Simulation summary

DFT-r2SCAN gives Sc$_6$PdAs$_2$Se$_3$ (C2/m) an electrons per atom (filled shells, As 4p) of 4.1, a band centre from the Fermi level (filled shells, As 4p) of -3.35 eV, an electrons per atom (filled shells, Se 4p) of 4.8 and a band centre from the Fermi level (filled shells, Se 4p) of -4.76 eV. DFT-r2SCAN predicts that K$_3$Rh$_2$IrSe$_6$ (C2/m) has an electrons per atom (filled shells, K 3p) of 6.0, a band centre from the valence band top (filled shells, K 3p) of -14.54 eV, an electrons per atom (filled shells, Rh 4d) of 8.0, a band centre from the valence band top (filled shells, Rh 4d) of -2.22 eV, an electrons per atom (filled shells, Ir 5d) of 7.7 and a band centre from the valence band top (filled shells, Ir 5d) of -2.29 eV. DFT-r2SCAN gives In$_2$Sn$_7$ (P$\bar{3}$1m) an electrons per atom (filled shells, In 5s) of 1.4, a band centre from the Fermi level (filled shells, In 5s) of -4.40 eV, an electrons per atom (filled shells, In 5p) of 1.7, a band centre from the Fermi level (filled shells, In 5p) of -4.08 eV, an electrons per atom (filled shells, Sn 5s) of 1.7 and a band centre from the Fermi level (filled shells, Sn 5s) of -6.44 eV. DFT-r2SCAN gives BaRh$_2$AsP (I4mm) an electrons per atom (filled shells, As 4p) of 3.8, a band centre from the Fermi level (filled shells, As 4p) of -4.14 eV, an electrons per atom (filled shells, P 3p) of 3.7 and a band centre from the Fermi level (filled shells, P 3p) of -4.60 eV. r²SCAN+rVV10 gives Rb3BeCl5 (I4/mcm) an electrons per atom (filled shells, Rb 4p) of 6.0, a band centre from the valence band top (filled shells, Rb 4p) of -8.57 eV, an electrons per atom (filled shells, Cl 3p) of 5.6 and a band centre from the valence band top (filled shells, Cl 3p) of -1.25 eV. DFT-r2SCAN predicts that Ca$_2$PdGa$_3$ (Cm) has an electrons per atom (filled shells, Pd 4d) of 9.4, a band centre from the Fermi level (filled shells, Pd 4d) of -3.18 eV, an electrons per atom (filled shells, Ga 4s) of 1.3, a band centre from the Fermi level (filled shells, Ga 4s) of -6.33 eV, an electrons per atom (filled shells, Ga 4p) of 2.5 and a band centre from the Fermi level (filled shells, Ga 4p) of -2.53 eV. r²SCAN+rVV10 predicts that C13H10ClN3O3 (P-1) has an electrons per atom (filled shells, N 2p) of 3.5, a band centre from the valence band top (filled shells, N 2p) of -4.34 eV, an electrons per atom (filled shells, Cl 3p) of 5.0 and a band centre from the valence band top (filled shells, Cl 3p) of -3.27 eV. DFT-r2SCAN predicts that Zr3Fe4Ge2 (P-62m) has an electrons per atom (filled shells, Ge 4p) of 3.2 and a band centre from the Fermi level (filled shells, Ge 4p) of -3.06 eV. DFT-r2SCAN predicts that Sc$_5$Pd$_2$ (Ibam) has an electrons per atom (filled shells, Sc 3d) of 1.8, a band centre from the Fermi level (filled shells, Sc 3d) of -1.39 eV, an electrons per atom (filled shells, Pd 4d) of 9.2 and a band centre from the Fermi level (filled shells, Pd 4d) of -3.69 eV. DFT-r2SCAN predicts that EuMgCdTl (F-43m) has an electrons per atom (filled shells, Eu 5d) of 2.3, a band centre from the Fermi level (filled shells, Eu 5d) of -2.48 eV, an electrons per atom (filled shells, Eu 4f) of 6.9, a band centre from the Fermi level (filled shells, Eu 4f) of -0.52 eV, an electrons per atom (filled shells, Cd 4d) of 9.9 and a band centre from the Fermi level (filled shells, Cd 4d) of -9.22 eV. DFT-r2SCAN gives CaSnSi4O10 (P4/ncc) an electrons per atom (filled shells, O 2p) of 5.2 and a band centre from the valence band top (filled shells, O 2p) of -4.22 eV. DFT-r2SCAN predicts that CsAc$_2$(IO$_6$)(O$_2$) (P2/m) has an electrons per atom (filled shells, I 5p) of 1.4, a band centre from the valence band top (filled shells, I 5p) of -6.45 eV, an electrons per atom (filled shells, O 2p) of 4.7 and a band centre from the valence band top (filled shells, O 2p) of -2.75 eV. DFT-r2SCAN predicts that Sc$_2$Pt$_4$GaAl (P4/mmm) has an electrons per atom (filled shells, Sc 3d) of 1.8, a band centre from the Fermi level (filled shells, Sc 3d) of -3.36 eV, an electrons per atom (filled shells, Pt 5d) of 9.0, a band centre from the Fermi level (filled shells, Pt 5d) of -3.81 eV, an electrons per atom (filled shells, Ga 4s) of 1.2 and a band centre from the Fermi level (filled shells, Ga 4s) of -7.30 eV. DFT-r2SCAN predicts that Fe5Al3 (Cmmm) has an electrons per atom (filled shells, Fe 3d) of 6.8, a band centre from the Fermi level (filled shells, Fe 3d) of -2.69 eV, an electrons per atom (filled shells, Al 3p) of 2.6 and a band centre from the Fermi level (filled shells, Al 3p) of -4.00 eV. DFT-r2SCAN gives LaPdGa$_{11}$ (C2/m) an electrons per atom (filled shells, Ga 4s) of 1.1, a band centre from the Fermi level (filled shells, Ga 4s) of -5.84 eV, an electrons per atom (filled shells, Ga 4p) of 1.9 and a band centre from the Fermi level (filled shells, Ga 4p) of -4.21 eV. DFT-r2SCAN gives Ba3MgRuIrO9 (P-3m1) an electrons per atom (filled shells, O 2p) of 5.0 and a band centre from the valence band top (filled shells, O 2p) of -3.67 eV. DFT-r2SCAN predicts that PrMg$_{12}$ (I4/mmm) has an electrons per atom (filled shells, Pr 5d) of 3.1 and a band centre from the Fermi level (filled shells, Pr 5d) of -1.16 eV. r²SCAN+rVV10 predicts that Tl$_3$NpSe$_4$ (C2/c) has an electrons per atom (filled shells, Se 4p) of 4.4 and a band centre from the valence band top (filled shells, Se 4p) of -2.32 eV. DFT-r2SCAN gives TmMo$_2$SbO$_9$ (C2/c) an electrons per atom (filled shells, Tm 5d) of 1.1, a band centre from the valence band top (filled shells, Tm 5d) of -3.51 eV, an electrons per atom (filled shells, Mo 4d) of 3.4, a band centre from the valence band top (filled shells, Mo 4d) of -4.30 eV, an electrons per atom (filled shells, Sb 5s) of 1.5 and a band centre from the valence band top (filled shells, Sb 5s) of -5.58 eV. DFT-r2SCAN predicts that rock salt gadolinium monosulfide has an electrons per atom (filled shells, Gd 5d) of 2.2, an electrons per atom (filled shells, Gd 4f) of 7.1, a band centre from the Fermi level (filled shells, Gd 4f) of -5.97 eV, an electrons per atom (filled shells, S 3p) of 4.6 and a band centre from the Fermi level (filled shells, S 3p) of -5.28 eV. DFT-r2SCAN predicts that La$_8$FePd$_2$ (C2/m) has an electrons per atom (filled shells, Pd 4d) of 9.2 and a band centre from the Fermi level (filled shells, Pd 4d) of -3.52 eV. r²SCAN+U predicts that Sr$_3$CoNbO$_7$ (I4$_1$cd) has an electrons per atom (filled shells, Co 3d) of 6.8, a band centre from the valence band top (filled shells, Co 3d) of -4.79 eV, an electrons per atom (filled shells, Nb 4d) of 2.5, a band centre from the valence band top (filled shells, Nb 4d) of -5.15 eV, an electrons per atom (filled shells, O 2p) of 5.1 and a band centre from the valence band top (filled shells, O 2p) of -3.02 eV. DFT-r2SCAN gives LiEuP$_3$O$_9$ (P$\bar{1}$) an electrons per atom (filled shells, Eu 5d) of 0.7, a band centre from the valence band top (filled shells, Eu 5d) of -8.24 eV, an electrons per atom (filled shells, Eu 4f) of 7.0, a band centre from the valence band top (filled shells, Eu 4f) of -0.07 eV, an electrons per atom (filled shells, P 3p) of 0.8 and a band centre from the valence band top (filled shells, P 3p) of -9.59 eV. DFT-r2SCAN predicts that BaVSeS2 (Amm2) has an electrons per atom (filled shells, S 3p) of 4.8 and a band centre from the Fermi level (filled shells, S 3p) of -2.86 eV. DFT-r2SCAN gives La$_8$AgIn$_2$ (Immm) an electrons per atom (filled shells, La 5d) of 2.3, a band centre from the Fermi level (filled shells, La 5d) of -1.14 eV, an electrons per atom (filled shells, La 4f) of 0.1, a band centre from the Fermi level (filled shells, La 4f) of -0.79 eV, an electrons per atom (filled shells, Ag 4d) of 9.7 and a band centre from the Fermi level (filled shells, Ag 4d) of -5.16 eV. DFT-r2SCAN predicts that ScFeCo$_2$Sb$_2$ (Pmn2$_1$) has an electrons per atom (filled shells, Sc 3d) of 2.0, a band centre from the Fermi level (filled shells, Sc 3d) of -1.99 eV, an electrons per atom (filled shells, Fe 3d) of 6.6, a band centre from the Fermi level (filled shells, Fe 3d) of -3.08 eV, an electrons per atom (filled shells, Co 3d) of 8.1 and a band centre from the Fermi level (filled shells, Co 3d) of -1.58 eV. DFT-r2SCAN predicts that LaPtP (P6$_3$/mmc) has an electrons per atom (filled shells, P 3p) of 3.7 and a band centre from the Fermi level (filled shells, P 3p) of -3.78 eV. DFT-r2SCAN predicts that Ba2SeO5 (I4mm) has an electrons per atom (filled shells, Ba 5p) of 5.9, a band centre from the valence band top (filled shells, Ba 5p) of -10.86 eV, an electrons per atom (filled shells, Se 4p) of 1.4, a band centre from the valence band top (filled shells, Se 4p) of -5.61 eV, an electrons per atom (filled shells, O 2p) of 5.1 and a band centre from the valence band top (filled shells, O 2p) of -2.21 eV. DFT-r2SCAN predicts that WRuZn (P4/nmm) has an electrons per atom (filled shells, W 5d) of 4.8, a band centre from the Fermi level (filled shells, W 5d) of -3.79 eV, an electrons per atom (filled shells, Ru 4d) of 7.5, a band centre from the Fermi level (filled shells, Ru 4d) of -3.19 eV, an electrons per atom (filled shells, Zn 3d) of 10 and a band centre from the Fermi level (filled shells, Zn 3d) of -7.61 eV. r²SCAN+U gives Ac3FeGa2O9 (P-3m1) an electrons per atom (filled shells, Ac 6d) of 1.0, a band centre from the valence band top (filled shells, Ac 6d) of -3.09 eV, an electrons per atom (filled shells, Ac 5f) of 0.4, a band centre from the valence band top (filled shells, Ac 5f) of -2.82 eV, an electrons per atom (filled shells, O 2p) of 4.9 and a band centre from the valence band top (filled shells, O 2p) of -2.61 eV. r²SCAN+U predicts that Li$_4$Co$_2$OF$_7$ (Pc) has an electrons per atom (filled shells, Co 3d) of 7.0, a band centre from the valence band top (filled shells, Co 3d) of -3.35 eV, an electrons per atom (filled shells, O 2p) of 5.1, a band centre from the valence band top (filled shells, O 2p) of -2.46 eV, an electrons per atom (filled shells, F 2p) of 5.8 and a band centre from the valence band top (filled shells, F 2p) of -3.92 eV. DFT-r2SCAN predicts that MgCr4S8 (R3m) has an electrons per atom (filled shells, Cr 3d) of 4.7, a band centre from the Fermi level (filled shells, Cr 3d) of -2.32 eV, an electrons per atom (filled shells, S 3p) of 4.7 and a band centre from the Fermi level (filled shells, S 3p) of -2.92 eV.